DFT results

Ti5Te4 (I4/m), at 2 GPa by r2SCAN+rVV10 → average DOS within approximately ±0.2 eV of the Fermi level 0.688 states/eV per atom
HfTiN (Cmmm), -1.2% uniaxial strain along [010] by DFT-PBE → average DOS within approximately ±0.2 eV of the Fermi level 0.456 states/eV per atom, energy difference ΔE with respect to the unstrained lattice 2.219 meV/atom, longitudinal stress in uniaxial tension (+) or compression (−) -4.380 GPa
CoNiGeSi (P21) by DFT-r2SCAN → average DOS within approximately ±0.2 eV of the Fermi level 0.440 states/eV per atom
ordered Sn0.2Ge0.4Si0.4 (R3m), (0001) plane strained biaxially by -1.2% by DFT-PBE → average DOS within approximately ±0.2 eV of the Fermi level 0.180 states/eV per atom, energy difference ΔE with respect to the unstrained lattice 2.980 meV/atom, average in-plane stress (σ_xx + σ_yy)/2 (tensile > 0) -1.505 GPa
RuNiPt2 (P4/mmm) by DFT (LDA) → average DOS within approximately ±0.2 eV of the Fermi level 1.532 states/eV per atom, Fermi-surface average of v_F 2.979 10⁵ m/s
ZrTe2 (P-3m1) by DFT (LDA) → average DOS within approximately ±0.2 eV of the Fermi level 0.345 states/eV per atom, Fermi-surface average of v_F 5.353 10⁵ m/s
NbZr2Te6 (C2/m) by SCAN → average DOS within approximately ±0.2 eV of the Fermi level 0.508 states/eV per atom
ZrVMo2 (P2/m) by DFT-PBEsol → average DOS within approximately ±0.2 eV of the Fermi level 1.125 states/eV per atom, Fermi-surface average of v_F 3.926 10⁵ m/s
Au2Ag3Pd3In2 (Pm), ordered Pm structure with 29% unlike-atom pairs by WC → average DOS within approximately ±0.2 eV of the Fermi level 0.345 states/eV per atom
In3Ga (Cmmm), -4.5% biaxial strain in the (100) plane by DFT (LDA) → average DOS within approximately ±0.2 eV of the Fermi level 0.458 states/eV per atom, Fermi-surface average of v_F 10.80 10⁵ m/s
Ag (Fm-3m) by WC → average DOS within approximately ±0.2 eV of the Fermi level 0.263 states/eV per atom, Fermi-surface average of v_F 14.18 10⁵ m/s, second-order elastic constant C11 153.7 GPa, second-order elastic constant C12 119.7 GPa, second-order elastic constant C44 66.08 GPa; vs measured: C11 122.2 GPa (fcc, single crystal, 298 K), C12 89.7 GPa (fcc, single crystal, 298 K), C44 45.4 GPa (fcc, single crystal, 298 K, adiabatic)
Ti2HgO2 (P4mm) by DFT-PBE → average DOS within approximately ±0.2 eV of the Fermi level 0.825 states/eV per atom